Relaxed structures from a DFT study of the aqueous cleavage of the Ge-Ge bond of Ge(OGeH3)3-GeH3 (a cluster model of germanium under its native oxide) by HF; 3 further explicit waters

They can include metastable forms and fragments. Learned potentials proposed many of the starting structures.

The reactants' complex (1 F, 5 Ge, 19 H and 6 O atoms, singlet), relaxed in B3LYP-D4 in a continuum of water:
31
pbc="F F F"
Ge -3.093 -1.018 -0.495
O -1.677 0.13 -0.376
Ge -0.222 -0.04 0.671
O 1.05 -0.777 -0.38
Ge 1.324 -2.573 -0.641
O -0.59 -1.356 1.817
Ge -1.565 -1.283 3.353
Ge 0.465 2.121 1.547
F 3.078 2.253 -2.117
O 1.255 0.787 -2.611
O 3.529 0.526 0.102
O -1.207 1.875 -2.385
H -2.555 -2.399 -0.897
H -3.971 -0.386 -1.584
H -3.784 -1.045 0.877
H 1.981 -3.12 0.633
H -0.041 -3.215 -0.922
H 2.263 -2.609 -1.853
H -2.283 0.076 3.393
H -0.562 -1.441 4.508
H -2.544 -2.462 3.267
H -0.782 2.782 2.151
H 1.537 1.884 2.618
H 1.014 2.946 0.376
H -1.463 1.279 -1.635
H 2.267 1.639 -2.347
H 3.508 1.195 -0.607
H 2.683 0.044 -0.017
H 1.209 0.158 -1.845
H 0.378 1.259 -2.59
H -1.202 2.768 -2.008

The products' complex (1 F, 5 Ge, 19 H and 6 O atoms, singlet), relaxed in B3LYP-D4 in a continuum of water:
31
pbc="F F F"
Ge 1.023 -3.11 1.458
O 0.424 -1.383 1.383
Ge -0.26 -0.599 -0.073
O 0.874 -0.096 -1.342
Ge 1.435 -1.067 -2.772
O 0.06 1.184 0.706
Ge 1.63 2.157 0.506
Ge -1.219 2.106 -3.14
F -0.624 -2.229 -0.906
O -0.803 -0.714 3.725
O -2.004 -0.18 -0.031
O -1.339 1.768 2.816
H 1.775 -3.145 2.797
H 1.953 -3.346 0.261
H -0.192 -4.049 1.46
H 2.442 -0.122 -3.445
H 2.108 -2.351 -2.264
H 0.232 -1.358 -3.682
H 1.535 3.169 1.655
H 1.558 2.803 -0.876
H 2.774 1.156 0.675
H -2.049 3.03 -4.053
H -1.821 0.692 -3.172
H 0.23 2.063 -3.652
H -0.366 -0.987 2.879
H -2.52 -0.923 -0.381
H -1.563 -1.308 3.817
H -1.248 2.654 -1.706
H -2.278 1.868 2.596
H -0.504 1.441 1.51
H -1.262 0.876 3.249

An intermediate (1 F, 5 Ge, 19 H and 6 O atoms, singlet), relaxed in B3LYP-D4 in a continuum of water:
31
pbc="F F F"
Ge -0.887 3.149 0.967
O -0.589 1.619 0.006
Ge 0.756 0.427 0.361
O 0.108 -1.081 1.153
Ge 0.281 -1.485 2.918
O 0.555 -0.355 -1.365
Ge 1.141 -2.033 -1.691
Ge 3.116 1.008 0.214
F 0.83 1.237 2.172
O -2.596 0.515 -1.024
O -2.284 -1.747 0.148
O -1.218 0.349 -3.176
H -1.559 2.798 2.301
H -1.856 3.915 0.047
H 0.444 3.892 1.126
H 1.74 -1.27 3.345
H -0.096 -2.979 2.956
H -0.711 -0.653 3.744
H 0.001 -3.032 -1.417
H 2.357 -2.317 -0.791
H 1.533 -2.05 -3.181
H 3.88 0.326 1.365
H 3.723 0.565 -1.131
H 3.263 2.535 0.36
H -0.47 0.095 -2.551
H -2.233 0.407 -1.974
H -1.805 1.023 -0.559
H -2.558 -0.422 -0.598
H -2.145 -2.462 -0.493
H -1.377 -1.56 0.526
H -1.343 -0.415 -3.759

An intermediate (1 F, 5 Ge, 19 H and 6 O atoms, singlet), relaxed in B3LYP-D4 in a continuum of water:
31
pbc="F F F"
Ge -2.746 -0.565 2.185
O -1.393 -1.132 1.058
Ge -1.36 -1.138 -0.693
O 0.292 -1.194 -1.301
Ge 0.935 -0.348 -2.824
O -2.35 0.04 -1.507
Ge -2.629 1.84 -1.288
Ge 1.421 2.012 0.866
F -2.065 -2.685 -1.177
O 2.233 -1.879 0.286
O 0.985 -1.233 2.402
O 3.852 0.029 -0.247
H -2.808 -1.671 3.243
H -2.264 0.78 2.736
H -4.013 -0.459 1.33
H 0.022 -0.802 -3.969
H 2.36 -0.898 -2.911
H 0.868 1.156 -2.549
H -2.809 2.103 0.211
H -3.915 2.063 -2.095
H -1.415 2.559 -1.887
H 0.947 3.512 1.16
H 1.183 1.524 2.385
H -0.011 1.514 0.366
H 1.162 -0.283 2.552
H 1.474 -1.699 -0.361
H 2.938 -1.153 0.072
H 1.818 -1.635 1.206
H 0.098 -1.235 1.964
H 3.948 0.095 -1.212
H 3.24 0.784 0

An intermediate (1 F, 5 Ge, 19 H and 6 O atoms, singlet), relaxed in B3LYP-D4 in a continuum of water:
31
pbc="F F F"
Ge 0.901 3.175 -0.322
O 0.461 1.478 0.185
Ge -0.788 0.464 -0.618
O -0.761 -0.666 1.309
Ge -0.939 0.253 2.899
O -0.03 -0.996 -1.335
Ge -0.789 -2.646 -1.491
Ge -3.197 0.753 -0.387
F -0.689 1.441 -2.216
O 2.797 0.058 0.58
O 1.494 -2.104 1.576
O 2.573 -0.768 -2.075
H 1.778 3.102 -1.581
H -0.396 3.963 -0.552
H 1.688 3.698 0.889
H 0.471 0.639 3.361
H -1.81 1.456 2.532
H -1.635 -0.713 3.869
H -2.255 -2.519 -1.049
H -0.651 -3.013 -2.976
H 0.015 -3.592 -0.588
H -3.744 -0.09 0.773
H -3.453 2.249 -0.143
H -3.822 0.32 -1.722
H 0.04 -1.26 1.36
H 1.972 0.599 0.545
H 2.908 -0.211 -0.36
H 1.536 -2.807 0.911
H 2.073 -1.376 1.223
H 2.648 -0.044 -2.714
H 1.604 -0.841 -1.881
